Simulation summary

At the Boltzmann equation in r2SCAN level, Tb4Ga2O9 in P21/c shows a proportion of the phonon thermal conductivity due to interband tunnelling at 300 K in r2SCAN of 20 %, a lattice thermal conductivity anisotropy ratio κ_max/κ_min at 300 K (BTE, r2SCAN) of 1.25, a minimum principal component of κ_ph(300 K) from the BTE at the r²SCAN level of 2.31 W m-1 K-1, a mean phonon Γ/ω (r2SCAN, 300 K) of 3.3 % and a directionally averaged lattice thermal conductivity κ_L at 300 K from the r2SCAN phonon BTE of 2.58 W m-1 K-1.